1. ZrNiF6 (Fm-3m), biaxially strained by +1.5% in the (001) plane: DFT-PBEsol maximum atom-resolved spin moment 1.714 μB, elastic strain energy 4.986 meV atom⁻¹, avg. in-plane stress (+ = tension) 3.212 GPa
2. Mn2GeS4 (I-42m): DFT-r2SCAN (remark: doubtful: it relaxed to a cell whose proportions differ from the given one's by over 8%) maximum atom-resolved spin moment 4.264 μB; vs expt.: Mn2GeS4 (orthorhombic, Pnma): ordered moment 4.7 μB (for Mn, 4.2 K)
3. Cu6SiO8 (F-43m): optB86b-vdW+U maximum atom-resolved spin moment 0.642 μB
4. AlVCdO4 (Imma): AM05+U maximum atom-resolved spin moment 1.928 μB
5. Fr2MnI2Cl4 (I4/mmm), -0.5% biaxial strain in the (001) plane: TASK maximum atom-resolved spin moment 3.620 μB
6. Cs2LiMoF6 (Fm-3m): mBEEF maximum atom-resolved spin moment 2.606 μB
7. MnSr2O2Cl2 (I4/mmm): DFT-HSE06 maximum atom-resolved spin moment 4.298 μB
8. Pt2NiRu (Fm-3m), lattice fixed to that of RuNiAl2: DFT-PBEsol maximum atom-resolved spin moment 0.950 μB
9. InMn2AgTe4 (I-42m), (001) biaxial strain, ε_∥ = +1.5%, ε_⊥ = 0: DFT-r2SCAN maximum atom-resolved spin moment 4.494 μB, elastic strain energy 3.861 meV atom⁻¹, avg. in-plane stress (+ = tension) 1.228 GPa
10. SnCu2MnTe3Se (Cm), lattice fixed to that of MgCu2SnTe3Se: DFT-HSE06 maximum atom-resolved spin moment 4.563 μB
11. PtCo3N (Pm-3m): M06-SX maximum atom-resolved spin moment 2.037 μB
12. MnCa2O2Cl2 (I4/mmm): DFT-HSE06 maximum atom-resolved spin moment 4.216 μB